PET-OMAD-S+D3(BJ) (machine-learned potential) run on Hg₃S₂Se (space group C2, no. 5) finished: wavenumber of the lowest-lying optical phonon at the Brillouin zone centre (negative if imaginary) = 23.35 cm-1
WC run on Ba₄BiAs (space group Cmcm, no. 63), +0.75% (100) biaxial strain finished: DOS within ~0.4 eV of EF = 0.555 states/eV per atom, E_strained − E_unstrained = 0.999 meV atom⁻¹, mean biaxial stress (tension positive) = 0.526 GPa
Stillinger-Weber (force field) run on Zn₂SSe (space group P3m1, no. 156), under uniaxial strain of -1.5% in the [0001] direction finished: E_strained − E_unstrained = 1.679 meV atom⁻¹, applied uniaxial stress (σ > 0 for tension) = -1.671 GPa
MEAM (force field) run on MnFe₂Ni₉ (space group P4/mmm, no. 123), +1.5% (001) biaxial strain finished: mean atomic volume = 11.4 Å3/atom
PBEsol run on NiFe (space group R-3m, no. 166) finished: a-axis lattice constant = 2.472 angstrom, unit-cell parameter c = 24.51 angstrom, calculated density = 8.797 g cm⁻³, average distance from each atom to its closest neighbor = 2.456 angstrom; vs observed: NiFe (tetrataenite, P4/mmm): density = 8.275 g/cm³ (calculated from cell)
PBE run on CoPtPdMn (space group Pmmm, no. 47), under uniaxial strain of -1.6% in the [010] direction finished: DOS within ~0.4 eV of EF = 1.028 states/eV per atom, largest single-site spin moment (m_max) = 3.533 Bohr magnetons, E_strained − E_unstrained = 1.573 meV atom⁻¹, applied uniaxial stress (σ > 0 for tension) = -2.249 GPa
rev-vdW-DF2 run on WSn₂Se₆ (space group C2/m, no. 12) finished: calculated density = 6.699 g cm⁻³, average distance from each atom to its closest neighbor = 2.617 angstrom, a-axis lattice constant = 13.37 angstrom, unit-cell parameter b = 3.703 angstrom, unit-cell parameter c = 9.103 angstrom, lattice angle β of the conventional cell = 99.96 deg
r²SCAN run on Al4SnO8 (space group C2/m) finished: calculated band gap Eg = 4.30 eV